DFT results

Crystal, Case, Theory, Remark, Areal density of contacts from the film's Hf to the electrode's Hf [per nm²], Shortest length of contacts from the film's Hf to the electrode's Hf [Å], Mean length of contacts from the film's Hf to the electrode's Hf [Å]
a shorted capacitor of polar (Pca21) HfO2 (001) between N-ended HfN(111) electrodes, "8 cation planes thick, rock-salt HfN strained to fit the film, abrupt single-domain model, polarization counted from cubic fluorite, at the interface that the polarization points toward", r²SCAN+rVV10, not checked against measurements; the electrode is strained by up to 5.8%; an electrode reconstructed; the film reconstructed here, 30.6, 2.89, 3.61